Simulation summary

substitutional Ru on Al sites at the Σ3 (111)[11̄0] STGB in CsCl-structured NiAl, 1.76 solute atoms/nm² by DFT-PBEsol (remark: not checked against measurements) => segregation energy from the same sort of site in bulk NiAl (negative if bound) at the most stable site -0.54 eV